Computed values

Formula, Theory, Remark, "Segregation energy, E_seg, with respect to the most stable bulk site in Ir (negative for attraction) [eV]"
diffusion of aluminum along the Σ3 (111)[1-10] symmetrical tilt grain boundary in face-centered cubic iridium, r2SCAN, this method missed its lab check, -0.14